{"compound": "H2* + Cl* → HCl* + H* on Co/Si-terminated CoSi(100) with a Cl precoverage of 8.5 per nm²", "system": "periodic surface cell of 1.17 square nanometres", "method": "rev-vdW-DF2", "remark": "this method missed its lab check on clean surfaces' barriers; the surface itself rearranges; the layer rearranges into a higher form than its reference, and a lower one may exist; the barrier may be too high, as the path starts above the reactants' lowest state", "ETS − EIS, with the reactants adsorbed separately as the initial state [eV]": 0.80}
{"compound": "*MoI4 + *SiCl3 → *MoI3 + *SiCl3I on Si-terminated Mo5Si3(110)", "method": "RPBE//rev-vdW-DF2", "remark": "only an estimate, as no saddle converged", "ETS − EIS, with the reactants adsorbed separately as the initial state [eV]": 2.60}
{"compound": "the reaction HCOOH* + F* → HCOO* + HF* on Ir(211) precovered with 12.8 F per nm²", "system": "1.09 nm² cell", "method": "rev-vdW-DF2", "remark": "this method missed its lab check on clean surfaces' barriers; the layer rearranges into a higher form than its reference, and a lower one may exist", "ETS − EIS, with the reactants adsorbed separately as the initial state [eV]": 1.07}
{"compound": "reaction Zr(CH3CH(CH2)CH3)Cp2Cl* + H* → ZrCp2Cl* + CH3CH(CH3)CH3* on Al-terminated D023-ZrAl3(110)", "method": "RPBE//rev-vdW-DF2", "remark": "the saddle is only one stage's, and another may be higher; DFT didn't follow the whole path", "ETS − EIS, with the reactants adsorbed separately as the initial state [eV]": 1.39}
{"compound": "surface reaction RhCl(CO)2(ads) + Si(ads) → Rh(CO)2(ads) + SiCl(ads) on Rh(100)", "method": "r²SCAN+rVV10//rev-vdW-DF2", "remark": "the same calculation in rev-vdW-DF2 missed its lab check; a lower path, on which other bonds change too, may exist", "ETS − EIS, with the reactants adsorbed separately as the initial state [eV]": 0.99}
{"compound": "the reaction MoH2Cp2* + H* → MoHCp2* + H2* on Si-terminated tetragonal MoSi2(112) precovered with 7.3 H per nm²", "system": "1.65 nm² cell", "method": "rev-vdW-DF2", "remark": "this method missed its lab check on clean surfaces' barriers; the surface itself rearranges", "ETS − EIS, with the reactants adsorbed separately as the initial state [eV]": 1.04}
{"compound": "reaction Mo(acac)3* + O* → Mo(acac)2* + CH3C(O)2CHC(CH3)O* on Mo(110) precovered with 6.8 O per nm²", "system": "1.75 nm² cell, acac: acetylacetonate", "method": "rev-vdW-DF2", "remark": "this method missed its lab check on clean surfaces' barriers; a lower path, on which other bonds change too, may exist", "ETS − EIS, with the reactants adsorbed separately as the initial state [eV]": 1.88}
{"compound": "H2O_ads + O_ads → 2 OH_ads on Ru(10-15) pre-covered with 8.9 O per nm²", "system": "periodic surface cell of 1.35 square nanometres", "method": "r²SCAN+rVV10//rev-vdW-DF2", "remark": "the same calculation in rev-vdW-DF2 missed its lab check on clean surfaces' barriers; the layer rearranges into a higher form than its reference, and a lower one may exist; the search may have missed a lower arrangement of the layer", "ETS − EIS, with the reactants adsorbed separately as the initial state [eV]": 0.26, "Ea,rev (from separately adsorbed products) [eV]": 0.50, "change in transition-state energy from the clean surface, with both energies relative to the gas [eV]": 0.97}
{"compound": "surface reaction Pt(C2H5)F5(ads) + H(ads) → PtF5(ads) + C2H6(ads) on Pt(111)", "method": "optB88-vdW//rev-vdW-DF2", "remark": "the same calculation in rev-vdW-DF2 missed its lab check; only an estimate, as no saddle converged", "ETS − EIS, with the reactants adsorbed separately as the initial state [eV]": 1.76}
{"compound": "reaction Ru(acac)3* + H* → Ru(acac)2* + Hacac* on Al-terminated RuAl(100) precovered with 11.2 H per nm²", "system": "1.61 nm² cell, Hacac: acetylacetone (enol), acac: acetylacetonate", "method": "r²SCAN+rVV10//rev-vdW-DF2", "remark": "the same calculation in rev-vdW-DF2 missed its lab check on clean surfaces' barriers; the barrier may be far too high, as the path may not begin at the reactant's lowest pose; a lower path, on which other bonds change too, may exist; only an estimate, as no saddle converged", "ETS − EIS, with the reactants adsorbed separately as the initial state [eV]": 2.49}